Relaxed structures from a DFT study of interstitial B at the Lomer edge dislocation in C (Fd-3m)

They can include metastable forms and reference structures, such as a clean host or a free molecule. Learned potentials proposed many of the starting structures, and made any amorphous part.

The defect in the dipole's cell (BC560, net moment 1 μB), relaxed in r2SCAN:
561
Lattice="12.608 -12.6352 -1.2587 12.6073 12.6352 1.2585 0 0 10.0687" pbc="T T T"
C 12.616 -11.274 -0.003
C 13.987 -10.377 -0.002
C 11.473 -10.341 -0.002
C 12.908 -7.666 0
C 15.45 -7.679 -0.001
C 7.973 -7.579 0.003
C 10.432 -7.641 0.001
C 11.683 -6.763 0.002
C 14.19 -6.765 0.001
C 16.759 -6.767 -0.003
C 9.22 -6.75 0.002
C 5.485 -4.236 0.002
C 7.96 -4.237 0.002
C 10.388 -4.137 0.003
C 12.847 -4.069 0.005
C 20.765 -4.072 -0.018
C 15.394 -4.022 0.01
C 18.064 -3.969 -0.017
C 6.722 -3.437 0.002
C 4.318 -3.307 0.001
C 9.126 -3.308 0.002
C 11.537 -3.19 0.004
C 14.026 -3.136 0.007
C 19.598 -3.137 -0.034
C 16.589 -3.043 0.011
C 5.923 -0.849 0
C 7.516 -0.85 0.001
C 1.002 -0.471 -0.003
C 3.506 -0.544 -0.001
C 9.927 -0.542 0.002
C 12.418 -0.46 0.005
C 14.901 -0.38 0.013
C 23.7 -0.428 -0.007
C 21.14 -0.326 -0.017
C 17.295 -0.138 0.06
C 19.603 -2.09 1.075
C 18.053 -4.881 1.245
C 22.171 -2.196 1.244
C 20.988 -1.231 1.216
C 9.506 9.518 1.246
C 12.477 -12.162 1.256
C 14.07 -9.481 1.257
C 11.56 -9.448 1.257
C 12.868 -8.563 1.258
C 15.417 -8.593 1.257
C 10.396 -8.513 1.258
C 6.723 -5.907 1.262
C 9.219 -5.902 1.261
C 11.68 -5.88 1.261
C 14.186 -5.857 1.261
C 16.758 -5.835 1.253
C 19.352 -5.846 1.251
C 5.473 -5.071 1.261
C 7.973 -5.073 1.261
C 10.428 -5.008 1.262
C 12.898 -4.966 1.262
C 15.438 -4.934 1.262
C 6.72 -2.628 1.26
C 4.382 -2.44 1.259
C 9.057 -2.442 1.261
C 11.438 -2.295 1.264
C 13.912 -2.238 1.267
C 16.453 -2.134 1.273
C 5.637 -1.677 1.26
C 7.802 -1.677 1.26
C 3.325 -1.433 1.258
C 10.11 -1.433 1.262
C 12.561 -1.352 1.265
C 15.037 -1.282 1.271
C 23.564 -1.318 1.252
C 17.36 -0.983 1.286
C 5.172 1.193 1.258
C 8.266 1.192 1.259
C 2.541 1.314 1.257
C 10.89 1.317 1.262
C 13.409 1.381 1.269
C 22.745 1.425 1.254
C 15.847 1.493 1.286
C 20.398 1.643 1.255
C 18.216 1.686 1.271
C 6.721 2.078 1.257
C 3.98 2.191 1.257
C 9.46 2.186 1.259
C 12.053 2.262 1.263
C 14.543 2.331 1.277
C 21.668 2.417 1.256
C 16.954 2.456 1.272
C 19.32 2.612 1.261
C 5.433 4.914 1.255
C 8.026 4.903 1.254
C 10.613 4.942 1.256
C 13.142 4.973 1.261
C 15.614 5.007 1.264
C 18.076 5.062 1.263
C 6.735 5.85 1.252
C 9.319 5.841 1.253
C 11.872 5.862 1.257
C 14.369 5.878 1.261
C 16.831 5.892 1.262
C 19.329 5.893 1.262
C 15.666 8.5 1.259
C 10.701 8.584 1.252
C 13.215 8.56 1.257
C 14.515 9.443 1.257
C 12.033 9.48 1.254
C 19.357 -2.95 2.449
C 12.614 -11.274 2.514
C 13.986 -10.377 2.515
C 11.472 -10.341 2.514
C 12.908 -7.666 2.518
C 15.45 -7.677 2.515
C 7.973 -7.581 2.521
C 10.431 -7.642 2.518
C 9.22 -6.751 2.52
C 11.682 -6.764 2.519
C 14.189 -6.765 2.518
C 16.759 -6.764 2.513
C 5.484 -4.235 2.519
C 7.96 -4.237 2.52
C 10.389 -4.137 2.521
C 12.851 -4.069 2.523
C 15.398 -4.018 2.52
C 20.676 -3.967 2.491
C 18.026 -3.923 2.482
C 6.722 -3.437 2.519
C 4.316 -3.307 2.518
C 9.127 -3.308 2.52
C 11.542 -3.19 2.522
C 14.036 -3.138 2.523
C 16.617 -3.054 2.515
C 22.052 -3.094 2.504
C 5.923 -0.849 2.518
C 7.517 -0.85 2.519
C 0.995 -0.471 2.515
C 3.503 -0.544 2.516
C 9.931 -0.543 2.52
C 12.43 -0.462 2.525
C 14.938 -0.395 2.536
C 23.682 -0.428 2.511
C 17.491 -0.254 2.546
C 21.072 -0.333 2.498
C 5.003 0.314 2.517
C 8.435 0.313 2.518
C 2.401 0.429 2.516
C 11.032 0.43 2.522
C 13.549 0.49 2.529
C 22.567 0.536 2.508
C 18.488 0.847 2.519
C 20.114 0.814 2.508
C 6.723 3.004 2.515
C 4.046 3.097 2.515
C 9.398 3.091 2.517
C 11.976 3.156 2.521
C 14.469 3.212 2.53
C 16.905 3.312 2.528
C 21.736 3.288 2.516
C 19.326 3.421 2.521
C 5.413 3.98 2.514
C 8.037 3.973 2.515
C 10.64 4.033 2.518
C 13.175 4.081 2.524
C 15.643 4.141 2.526
C 18.086 4.226 2.523
C 20.567 4.219 2.519
C 16.834 6.737 2.521
C 9.331 6.761 2.52
C 11.88 6.767 2.517
C 14.375 6.758 2.519
C 15.626 7.63 2.519
C 8.074 7.695 2.512
C 10.64 7.678 2.515
C 13.162 7.665 2.517
C 14.602 10.337 2.516
C 12.113 10.379 2.513
C 13.469 11.274 2.515
C 16.025 0.601 2.555
C 19.356 -2.052 3.734
C 12.476 -12.161 3.772
C 14.07 -9.481 3.774
C 11.561 -9.448 3.774
C 12.868 -8.563 3.775
C 15.418 -8.591 3.774
C 10.396 -8.513 3.777
C 6.723 -5.907 3.779
C 9.22 -5.902 3.779
C 11.681 -5.88 3.779
C 14.188 -5.856 3.778
C 16.758 -5.83 3.768
C 19.339 -5.829 3.763
C 5.472 -5.071 3.778
C 7.974 -5.073 3.779
C 10.429 -5.008 3.779
C 12.9 -4.966 3.779
C 15.441 -4.932 3.777
C 18.045 -4.871 3.761
C 6.721 -2.627 3.777
C 4.38 -2.44 3.776
C 9.061 -2.441 3.778
C 11.452 -2.297 3.781
C 13.954 -2.245 3.784
C 16.557 -2.167 3.784
C 22.103 -2.189 3.763
C 5.637 -1.676 3.777
C 7.804 -1.677 3.777
C 3.322 -1.433 3.775
C 10.117 -1.433 3.779
C 12.582 -1.354 3.782
C 15.104 -1.291 3.787
C 23.539 -1.312 3.769
C 17.721 -1.16 3.78
C 20.902 -1.197 3.758
C 5.172 1.193 3.775
C 8.267 1.192 3.776
C 2.541 1.315 3.774
C 10.894 1.315 3.779
C 13.419 1.375 3.786
C 22.742 1.425 3.77
C 15.879 1.464 3.799
C 18.227 1.671 3.783
C 20.405 1.651 3.773
C 6.721 2.079 3.775
C 3.98 2.191 3.774
C 9.461 2.187 3.777
C 12.057 2.26 3.781
C 14.556 2.319 3.792
C 16.967 2.444 3.787
C 21.67 2.42 3.773
C 19.323 2.61 3.778
C 5.432 4.917 3.772
C 8.023 4.908 3.773
C 10.612 4.943 3.777
C 13.142 4.973 3.78
C 15.615 5.006 3.782
C 18.077 5.06 3.781
C 9.317 5.845 3.774
C 6.73 5.857 3.77
C 11.871 5.863 3.777
C 14.369 5.878 3.779
C 16.831 5.891 3.78
C 19.33 5.892 3.78
C 15.662 8.5 3.777
C 10.668 8.595 3.771
C 13.204 8.563 3.775
C 14.508 9.444 3.775
C 12.013 9.484 3.772
C 12.616 -11.273 5.031
C 13.987 -10.376 5.032
C 11.474 -10.34 5.032
C 12.909 -7.666 5.035
C 15.451 -7.676 5.033
C 7.973 -7.581 5.038
C 10.432 -7.642 5.036
C 9.22 -6.751 5.037
C 11.683 -6.764 5.036
C 14.191 -6.764 5.035
C 16.76 -6.761 5.032
C 5.484 -4.235 5.036
C 7.961 -4.236 5.037
C 10.392 -4.137 5.037
C 12.857 -4.069 5.039
C 15.407 -4.02 5.04
C 20.666 -3.97 5.015
C 18.028 -3.944 5.028
C 6.722 -3.437 5.036
C 4.315 -3.307 5.035
C 9.13 -3.308 5.037
C 11.547 -3.191 5.038
C 14.05 -3.141 5.041
C 16.64 -3.07 5.042
C 22.037 -3.093 5.02
C 19.348 -2.983 5.01
C 5.923 -0.849 5.035
C 7.518 -0.849 5.035
C 0.993 -0.471 5.031
C 3.503 -0.544 5.033
C 9.936 -0.544 5.037
C 12.442 -0.466 5.04
C 14.969 -0.411 5.046
C 23.677 -0.427 5.027
C 21.068 -0.32 5.023
C 5.003 0.314 5.034
C 8.436 0.313 5.035
C 2.401 0.429 5.032
C 11.037 0.429 5.037
C 13.563 0.485 5.042
C 22.566 0.539 5.027
C 18.513 0.841 5.045
C 20.123 0.828 5.036
C 6.722 3.006 5.032
C 4.046 3.098 5.032
C 9.398 3.092 5.034
C 11.978 3.154 5.037
C 14.476 3.204 5.043
C 16.91 3.305 5.044
C 21.737 3.288 5.035
C 19.327 3.417 5.041
C 5.413 3.983 5.031
C 8.035 3.976 5.031
C 10.64 4.033 5.034
C 13.178 4.078 5.039
C 15.647 4.135 5.041
C 18.088 4.223 5.041
C 20.567 4.217 5.038
C 16.833 6.737 5.037
C 9.314 6.782 5.025
C 11.873 6.771 5.032
C 14.372 6.759 5.036
C 15.624 7.63 5.036
C 8.034 7.739 5.017
C 10.625 7.686 5.028
C 13.156 7.667 5.033
C 14.595 10.338 5.033
C 12.092 10.38 5.029
C 13.461 11.276 5.031
C 17.577 -0.302 5.056
C 16.067 0.565 5.051
C 12.481 -12.162 6.288
C 14.07 -9.481 6.291
C 11.561 -9.448 6.292
C 12.869 -8.563 6.292
C 15.418 -8.591 6.291
C 10.396 -8.513 6.295
C 6.723 -5.907 6.295
C 9.22 -5.902 6.295
C 11.682 -5.879 6.295
C 14.189 -5.855 6.296
C 16.761 -5.831 6.295
C 19.345 -5.836 6.286
C 5.472 -5.071 6.295
C 7.974 -5.073 6.295
C 10.43 -5.008 6.295
C 12.901 -4.966 6.296
C 15.445 -4.931 6.298
C 18.051 -4.874 6.294
C 6.721 -2.627 6.294
C 4.381 -2.44 6.293
C 9.062 -2.441 6.295
C 11.454 -2.297 6.296
C 13.958 -2.245 6.3
C 16.564 -2.168 6.309
C 22.116 -2.192 6.278
C 19.39 -2.072 6.286
C 5.638 -1.676 6.293
C 7.805 -1.677 6.294
C 3.323 -1.433 6.291
C 10.118 -1.433 6.295
C 12.584 -1.354 6.298
C 15.109 -1.293 6.303
C 23.545 -1.312 6.283
C 17.732 -1.169 6.332
C 20.918 -1.199 6.279
C 5.172 1.193 6.291
C 8.268 1.191 6.293
C 2.541 1.315 6.291
C 10.896 1.315 6.295
C 13.423 1.372 6.298
C 15.891 1.45 6.305
C 22.746 1.426 6.289
C 20.409 1.649 6.301
C 18.231 1.664 6.307
C 6.72 2.079 6.291
C 3.98 2.192 6.291
C 9.462 2.186 6.292
C 12.06 2.259 6.295
C 14.562 2.311 6.299
C 16.971 2.438 6.303
C 21.672 2.42 6.296
C 19.324 2.606 6.304
C 5.432 4.92 6.289
C 8.021 4.911 6.287
C 10.61 4.946 6.288
C 13.141 4.973 6.293
C 15.615 5.005 6.296
C 18.077 5.059 6.297
C 6.728 5.862 6.285
C 9.311 5.852 6.283
C 11.869 5.864 6.289
C 14.368 5.877 6.294
C 16.831 5.89 6.296
C 19.33 5.892 6.296
C 15.661 8.501 6.293
C 10.661 8.598 6.283
C 13.2 8.563 6.289
C 14.505 9.444 6.291
C 12.007 9.485 6.287
C 12.617 -11.274 7.548
C 13.987 -10.377 7.549
C 11.474 -10.34 7.549
C 16.76 -6.766 7.55
C 20.705 -4.003 7.519
C 22.08 -3.104 7.532
C 19.446 -3.003 7.53
C 0.999 -0.471 7.547
C 3.505 -0.543 7.55
C 23.692 -0.427 7.543
C 21.103 -0.331 7.543
C 2.402 0.428 7.549
C 22.576 0.537 7.544
C 6.722 3.005 7.548
C 4.047 3.098 7.549
C 9.398 3.091 7.549
C 5.413 3.982 7.548
C 8.036 3.975 7.546
C 10.64 4.033 7.547
C 9.321 6.773 7.536
C 11.876 6.769 7.545
C 8.051 7.719 7.531
C 10.631 7.682 7.539
C 13.158 7.666 7.547
C 14.598 10.338 7.549
C 12.097 10.38 7.544
C 13.463 11.276 7.547
C 12.909 -7.666 7.552
C 15.45 -7.678 7.55
C 7.973 -7.58 7.554
C 10.432 -7.641 7.553
C 9.22 -6.75 7.554
C 11.683 -6.763 7.553
C 14.191 -6.765 7.553
C 5.485 -4.235 7.553
C 7.961 -4.237 7.553
C 10.391 -4.137 7.554
C 12.854 -4.069 7.555
C 15.406 -4.017 7.561
C 18.049 -3.934 7.569
C 6.723 -3.437 7.553
C 4.317 -3.307 7.551
C 9.128 -3.308 7.553
C 11.543 -3.19 7.555
C 14.041 -3.138 7.559
C 16.63 -3.048 7.575
C 5.923 -0.849 7.551
C 7.518 -0.85 7.552
C 9.933 -0.544 7.553
C 12.435 -0.464 7.555
C 14.95 -0.405 7.56
C 17.523 -0.282 7.6
C 5.004 0.314 7.55
C 8.436 0.313 7.551
C 11.034 0.43 7.553
C 13.556 0.486 7.556
C 16.053 0.572 7.563
C 18.498 0.835 7.577
C 20.125 0.809 7.567
C 11.977 3.155 7.551
C 14.473 3.207 7.553
C 16.907 3.308 7.557
C 21.737 3.288 7.554
C 19.325 3.419 7.559
C 13.177 4.079 7.55
C 15.645 4.138 7.554
C 18.086 4.224 7.557
C 20.567 4.217 7.556
C 16.833 6.738 7.553
C 14.373 6.759 7.55
C 15.624 7.63 7.551
C 12.482 -12.163 8.807
C 14.07 -9.482 8.808
C 11.561 -9.448 8.809
C 12.868 -8.563 8.81
C 15.417 -8.593 8.808
C 10.396 -8.513 8.811
C 6.723 -5.907 8.813
C 9.219 -5.902 8.812
C 11.681 -5.879 8.812
C 14.188 -5.856 8.812
C 19.356 -5.851 8.8
C 16.761 -5.837 8.809
C 5.473 -5.071 8.812
C 7.973 -5.073 8.812
C 10.429 -5.008 8.812
C 12.899 -4.966 8.813
C 15.442 -4.932 8.815
C 18.058 -4.888 8.805
C 6.721 -2.628 8.811
C 4.384 -2.441 8.81
C 9.058 -2.442 8.812
C 11.441 -2.295 8.813
C 13.918 -2.239 8.818
C 19.782 -2.185 8.786
C 22.224 -2.198 8.795
C 16.44 -2.133 8.845
C 5.638 -1.677 8.81
C 7.803 -1.677 8.811
C 3.327 -1.433 8.809
C 10.112 -1.433 8.812
C 12.565 -1.353 8.815
C 15.052 -1.29 8.823
C 23.586 -1.322 8.801
C 21.065 -1.249 8.794
C 5.173 1.193 8.809
C 8.266 1.192 8.809
C 2.542 1.314 8.808
C 10.891 1.316 8.811
C 13.412 1.379 8.813
C 22.747 1.426 8.805
C 15.857 1.482 8.816
C 20.401 1.644 8.817
C 18.217 1.678 8.824
C 6.721 2.078 8.808
C 3.981 2.191 8.808
C 9.461 2.186 8.809
C 12.055 2.261 8.811
C 14.548 2.325 8.81
C 21.669 2.417 8.813
C 16.957 2.451 8.817
C 19.32 2.609 8.82
C 5.433 4.915 8.806
C 8.025 4.905 8.803
C 10.613 4.941 8.803
C 13.143 4.972 8.809
C 15.614 5.006 8.812
C 18.076 5.061 8.814
C 9.32 5.84 8.797
C 6.733 5.852 8.802
C 11.872 5.862 8.805
C 14.369 5.878 8.81
C 16.831 5.891 8.812
C 19.33 5.893 8.813
C 15.664 8.5 8.809
C 10.682 8.589 8.795
C 13.209 8.561 8.805
C 14.511 9.443 8.807
C 12.023 9.482 8.802
C 17.475 -1.058 8.95
B 18.771 -1.551 9.639
C 9.334 6.756 10.05
C 8.081 7.685 10.043
C 5.004 0.313 10.068
C 8.434 0.312 10.069
C 2.403 0.428 10.067
C 11.028 0.43 10.071
C 13.537 0.491 10.076
C 22.581 0.536 10.06
C 15.972 0.644 10.093
C 20.129 0.799 10.066
C 18.436 0.861 10.088
C 6.723 3.003 10.066
C 4.046 3.096 10.067
C 9.398 3.091 10.067
C 11.976 3.155 10.07
C 14.47 3.211 10.075
C 16.902 3.314 10.076
C 21.736 3.288 10.07
C 19.324 3.423 10.073
C 5.413 3.98 10.065
C 8.037 3.972 10.064
C 10.64 4.032 10.066
C 13.176 4.08 10.07
C 15.642 4.141 10.073
C 18.085 4.227 10.073
C 20.567 4.219 10.071
C 16.834 6.738 10.071
C 11.882 6.766 10.063
C 14.376 6.758 10.068
C 15.626 7.63 10.069
C 10.643 7.676 10.057
C 13.163 7.665 10.065
C 14.607 10.337 10.066
C 12.128 10.379 10.062
C 13.475 11.273 10.065
